Formula, Functional, Remark, Result
"PtF4(100)/InSe(0001) (P63/mmc) heterojunction, coincidence cell 2", r2SCAN+rVV10 with HSE06 band edges, -, hole barrier from PtF4 into InSe -2.22 eV; electron barrier from InSe into PtF4 -0.0368 eV
R-3m RbTbSe2(10-14) on Pnma LaScO3(111), r2SCAN+rVV10 with HSE06 band edges, 4f levels left out, hole barrier from RbTbSe2 into LaScO3 2.30 eV; electron barrier from LaScO3 into RbTbSe2 -1.00 eV
BeSiN2(010)/AgYTe2(100) heterojunction, r2SCAN+rVV10 with HSE06 band edges, -, hole barrier from BeSiN2 into AgYTe2 -2.35 eV; electron barrier from AgYTe2 into BeSiN2 2.72 eV
ScF3(100)/RuS2(100) heterojunction, r2SCAN+rVV10 with HSE06 band edges, -, hole barrier from ScF3 into RuS2 -4.94 eV; electron barrier from RuS2 into ScF3 2.10 eV